Simulation summary

The (11-20) surface of SrCa2Zn2Si2 [R-3m] (4.2 Å film) was studied in DFT-HSE06, where its computed band gap equals 0.00 eV.

A (100) surface slab of MgLa2P2 (about 12 Å thick (on the ordered crystal's own axes)) was studied in HSE12s, where its computed band gap equals 0.00 eV.